Calculated properties

Crystal, Space group, System, Theory, Remark, Result, observed
orthorhombic As1 Ga4 P3, P222₁, "neutral Ga vacancy (next to 1 As and 3 P), 32-atom cell, chemical potentials of the pure elements", MS2, doubtful: it includes the strain energy of another functional's geometry, energy of formation 4.12 eV, -
(11-20)-oriented trigonal P2 Pt2 Sr1 Y1 surface, P-3m1, 6.1 Å thick layer, HISS, doubtful: it includes the strain energy of another functional's geometry, surface energy per unit area 1.39 J m⁻², -
SrNbNO2, I4cm, -, SevenNet-0 (machine-learned potential), -, average volume per atom 13.7 Å³/atom, -
trigonal Cr1 Hf2 N6 Zr3, P-3m1, -, r2SCAN meta-GGA, -, density of states N(E) averaged over approximately E_F ± 0.4 eV 0.279 states/eV per atom; spin polarization P close to the Fermi level -15.06 %; highest spin magnetic moment among all atomic sites 2.177 μB, -
Ba3SnN, P63/mmc, "neutral Ba vacancy, 30-atom cell, from the pure elements", r2SCAN+rVV10, -, energy of formation 3.20 eV, -
chalcopyrite CuBSe₂, I-42d, "Na-for-Cu substitution, on 1 of 8 sublattice sites", DD-r2SCANH, -, theoretical widest band gap in the vicinity of the Fermi level 2.326 eV; theoretical E_gap (HOMO-LUMO) 2.326 eV, -
(110)-oriented cubic Cd1 Ge1 Li2 surface, Fm-3m, 9.0 Å thick layer, DFT (PBEsol), -, density of states N(E) averaged over approximately E_F ± 0.2 eV 0.253 states/eV per atom, -
trigonal Cu2 Ga1 Ni3, P-3m1, -, PET-OMat-S (machine-learned potential), -, E_form -0.16 eV/atom, -
(100)-oriented tetragonal Dy1 Ni2 Si2 surface, I4/mmm, 5.9 Å thick layer, DFT (PBEsol), -, net spin moment 0.95 Bohr magnetons per atom, -
In2TeS4, I4/m, "(100) surface, 10.9 Å film", DFT (PBEsol), -, EA 4.65 eV, -
orthorhombic Mg1 Mn1 Sn4, Fmmm, "Fe-for-Mn substitution, on 1 of 4 sublattice sites", HSE06 hybrid DFT, -, density of states N(E) averaged over approximately E_F ± 0.4 eV 0.351 states/eV per atom; spin polarization P close to the Fermi level -5.54 %; total spin moment m_s of the cell 0.835 μB; highest spin magnetic moment among all atomic sites 3.749 μB, -
SrMgAg, P4/nmm, -, PET-OMat-S (machine-learned potential), -, elastic stiffness constant C44 18.00 GPa; ν_H 0.284; v_L (polycrystal) 3.306 km/s; transverse acoustic velocity v_T in polycrystalline form 1.817 km/s; Debye temperature Θ_D from the average sound velocity 196.4 K, -
Hf3 S1 Se2 Te3, -, 2D sheet, mTASK, -, EA 4.22 eV, -
(001)-oriented orthorhombic Ni1 P1 Sc1 surface, Pnma, 14.0 Å thick layer, WC, doubtful: it includes the strain energy of another functional's geometry, surface energy per unit area 2.35 J m⁻², -
(11-20)-oriented rhombohedral Ag1 Al4 Co2 surface, R-3m, 7.0 Å thick layer, MS0, doubtful, work function Φ 4.26 eV, -
InGaSe2, Imm2, "sheet, 1 layer", SevenNet-l3i5+D3(BJ) (machine-learned potential), -, cleaving energy 0.29 J m⁻², -
tetragonal Mg1 Ni1 Sc1, P4/mmm, -, DFT (PBEsol), -, average volume per atom 17.3 Å³/atom, -
monoclinic In3 S6 Sc1, P2₁/m, "Sn-for-Sc substitution, on 1 of 4 sublattice sites", DFT (PBEsol), -, ΔE_sub 4.10 eV, -
monoclinic Au2 Ir1 Zn6, C2/m, -, SevenNet-l3i5 (machine-learned potential), -, E_form -0.22 eV/atom, -
cubic Ba2 Li1 O6 Ru1, Fm-3m, -, MS0, -, density of states N(E) averaged over approximately E_F ± 0.4 eV 0.389 states/eV per atom; spin polarization P close to the Fermi level 71.09 %; highest spin magnetic moment among all atomic sites 0.686 μB, -
(110)-oriented tetragonal Mg1 Ta1 Ti1 surface, P4/nmm, 9.2 Å thick layer, r2SCAN+SOC, -, density of states N(E) averaged over approximately E_F ± 0.2 eV 1.046 states/eV per atom, -
Rh2O3(II)-type diindium trioxide, -, -, SevenNet-0 (machine-learned potential), -, E_form -1.58 eV/atom, "In2O3 (cubic, Ia-3): formation enthalpy = -925.79 kJ/mol (298.15 K)"
Cr1 Te4 Ti2, -, "(110) thin film, around 7 Å in thickness, indices relative to the ordered structure's axes, outermost Te exchanged for Se", r2SCAN meta-GGA, -, theoretical energy band gap 0.00 eV, -
(11-20)-oriented trigonal C2 Si1 Ti1 surface, P3m1, 6.5 Å thick layer, r2SCAN meta-GGA, -, EA 3.28 eV, -